PBEsol gives orthorhombic PdGeS in Pca2₁ ((010) in-plane biaxial strain of +1.5%, no out-of-plane cell relaxation) (remark: doubtful: the gap is so narrow that the bands may be crossed or inverted) a calculated direct band gap of 0.524 eV.